First-principles data

normal spinel Mg2SnO4 (space group Fd-3m), element: O
functional: r2SCAN-L
average ¹⁷O isotropic shielding: 184 ppm
intersite ¹⁷O chemical shielding spread: 0 ppm